{"formula": "monoclinic Ca2MnAlO6", "sg": "P21/c", "xc": "r2SCAN+U", "magnetisation [T]": 0.45, "spin polarisation at Fermi level [%]": -100}
{"formula": "cubic FeCo2Ir", "sg": "Fm-3m", "xc": "r2SCAN", "magnetisation [T]": 1.89, "spin polarisation at Fermi level [%]": -67}
{"formula": "trigonal Ba3Sc2HfO9", "sg": "P-3m1", "xc": "r2SCAN", "magnetisation [T]": 0.11, "spin polarisation at Fermi level [%]": -100}
{"formula": "monoclinic CsReH2Br8", "sg": "C2/m", "xc": "r2SCAN+rVV10", "magnetisation [T]": 0.065, "spin polarisation at Fermi level [%]": 100}